| formula | symmetry | theory | result |
|---|---|---|---|
| Hf2Al3 | Fdd2 | r2SCAN | nearest neighbours (Al–Al) 2.63 Å; nearest neighbours (Hf–Al) 2.83 Å |
| Ag6Zn2Al3 | R-3m | r2SCAN | nearest neighbours (Ag–Zn) 2.75 Å; nearest neighbours (Ag–Al) 2.79 Å |
| CuSi64 | R-3m | r2SCAN | nearest neighbours (Si–Si) 2.34 Å; nearest neighbours (Cu–Si) 2.35 Å |
| Ca2Mn2O5 | Cm | r²SCAN+U | nearest neighbours (Mn–O) 1.87 Å; nearest neighbours (Ca–O) 2.27 Å |
| AgSb3Te4 | I4/mmm | r²SCAN+rVV10 | nearest neighbours (Ag–Te) 3.00 Å; nearest neighbours (Sb–Te) 3.05 Å |
| Nb6RuZn | I4/mmm | r2SCAN | nearest neighbours (Nb–Nb) 2.80 Å; nearest neighbours (Nb–Ru) 2.80 Å; nearest neighbours (Nb–Zn) 2.80 Å |
| VCrMn2 | Fm-3m | r2SCAN | nearest neighbours (Cr–Mn) 2.62 Å; nearest neighbours (V–Mn) 2.62 Å |
| FeGa2Cl6 | C2/c | r²SCAN+U+rVV10 | nearest neighbours (Ga–Cl) 2.16 Å; nearest neighbours (Fe–Cl) 2.34 Å |
| RbCuPuCl5 | C2/c | r²SCAN+U | nearest neighbours (Cu–Cl) 2.31 Å; nearest neighbours (Pu–Cl) 2.73 Å; nearest neighbours (Rb–Cl) 3.20 Å |
| CaYNi8C2 | P6/mmm | r2SCAN | nearest neighbours (Ni–C) 1.94 Å; nearest neighbours (Ni–Ni) 2.49 Å; nearest neighbours (Ca–Ni) 2.81 Å; nearest neighbours (Y–Ni) 2.88 Å |
| Rb2PaO4 | I4/mmm | r2SCAN | nearest neighbours (Pa–O) 2.01 Å; nearest neighbours (Rb–O) 2.85 Å |
| (H3O)UO2(HSeO3)(SeO4) | P21/c | r²SCAN+rVV10 | nearest neighbours (H–O) 0.98 Å; nearest neighbours (Se–O) 1.63 Å; nearest neighbours (U–O) 1.77 Å |
| NbZn12 | I4/mmm | r2SCAN | nearest neighbours (Zn–Zn) 2.50 Å; nearest neighbours (Nb–Zn) 2.96 Å |
| HfTa4Nb5 | P4/mmm | r2SCAN | nearest neighbours (Ta–Nb) 2.83 Å; nearest neighbours (Hf–Nb) 2.99 Å |
| CaRh2Ga3 | Cmcm | r2SCAN | nearest neighbours (Rh–Ga) 2.45 Å; nearest neighbours (Ca–Ga) 3.04 Å |
| ScCm2TaO7 | Imma | r2SCAN | nearest neighbours (Ta–O) 1.98 Å; nearest neighbours (Sc–O) 2.10 Å; nearest neighbours (Cm–O) 2.25 Å |